DFT results

rev-vdW-DF2 predicts that the reaction CH3CH2I* → CH2CH2I* + H* on Mo(110) precovered with 10.7 O per nm² (1.12 nm² cell) (remark: the layer has a lower arrangement that the search missed; the barrier may be too high, as the path starts above the reactants' lowest state; the layer rearranges into a higher form than its reference, and a lower one may exist; further bonds break past the saddle) has a stretched C-H bond length in the TS geometry (bond breaking) of 1.63 Å, a magnitude of the imaginary frequency at the transition state in the rigid-slab approximation of 786 cm-1, a q_Bader(ads) at the TS of -0.17 e and a ZPE difference between transition state and initial state of -0.14 eV. rev-vdW-DF2 predicts that the reaction CH2C(CH)CH2* → CH2C(C)CH2* + H* on Al/Cu-terminated η2-CuAl(001) (axes b < c < a) has a stretched C-H bond length in the TS geometry (bond breaking) of 2.03 Å, a magnitude of the imaginary frequency at the transition state in the rigid-slab approximation of 604 cm-1, a q_Bader(ads) at the TS of -2.22 e and a ZPE difference between transition state and initial state of -0.15 eV. rev-vdW-DF2 gives C2H5* → CH3CH* + H* on Al/Ru-terminated RuAl(110) a stretched C-H bond length in the TS geometry (bond breaking) of 1.57 Å, a magnitude of the imaginary frequency at the transition state in the rigid-slab approximation of 786 cm-1, a q_Bader(ads) at the TS of -0.51 e and a ZPE difference between transition state and initial state of -0.12 eV. rev-vdW-DF2 gives the reaction Ru(cymene)(tmm)* + O* → Ru(cyclo[C(CH(CH3)2)CHCHC(CH2)CHCH])(tmm)* + OH* on Ru(0001) precovered with 5.0 O per nm² (1.59 nm² cell, cymene: p-cymene, tmm: trimethylenemethane) a stretched C-H bond length in the TS geometry (bond breaking) of 1.39 Å, a TS H···O distance (bond formation) of 1.34 Å, a magnitude of the imaginary frequency at the transition state in the rigid-slab approximation of 1555 cm-1, a q_Bader(ads) at the TS of -0.57 e and a ZPE difference between transition state and initial state of -0.19 eV. rev-vdW-DF2 predicts that the reaction Cu(dmap)2* → Cu(CH3N(CH2)CH2CH(CH3)O)(dmap)* + H* on Al/Cu-terminated θ-CuAl2(101) (dmap: 1-dimethylamino-2-propoxide) (remark: it probably has a faster way to split) has a stretched C-H bond length in the TS geometry (bond breaking) of 1.60 Å, a magnitude of the imaginary frequency at the transition state in the rigid-slab approximation of 905 cm-1, a q_Bader(ads) at the TS of -1.99 e and a ZPE difference between transition state and initial state of -0.20 eV. rev-vdW-DF2 gives the reaction Co(Me-amd)2* → Co(CH3NC(CH3)NCH2)(Me-amd)* + H* on Co/Si-terminated CoSi(100) precovered with 6.4 Cl per nm² (1.56 nm² cell, Me-amd: N,N'-dimethylacetamidinate) (remark: the barrier may be far too high, as the path may not begin at the reactant's lowest pose; the surface itself rearranges; the layer rearranges into a higher form than its reference, and a lower one may exist; the barrier may be too low, as DFT didn't follow the whole path) a stretched C-H bond length in the TS geometry (bond breaking) of 1.51 Å, a magnitude of the imaginary frequency at the transition state in the rigid-slab approximation of 783 cm-1, a q_Bader(ads) at the TS of -0.80 e and a ZPE difference between transition state and initial state of -0.15 eV. rev-vdW-DF2 predicts that H atom transfer from adsorbed CH2C to the Al-terminated Ni2Al3(10-11) surface, leaving CHC* has a stretched C-H bond length in the TS geometry (bond breaking) of 1.80 Å, a magnitude of the imaginary frequency at the transition state in the rigid-slab approximation of 700 cm-1, a q_Bader(ads) at the TS of -2.88 e and a ZPE difference between transition state and initial state of -0.15 eV. rev-vdW-DF2 gives the reaction CH3CH2OH* → CH3CHOH* + H* on Rh(111) precovered with 3.0 PF3 per nm² (1.01 nm² cell) a stretched C-H bond length in the TS geometry (bond breaking) of 1.50 Å, a magnitude of the imaginary frequency at the transition state in the rigid-slab approximation of 886 cm-1, a q_Bader(ads) at the TS of 0.10 e and a ZPE difference between transition state and initial state of -0.17 eV.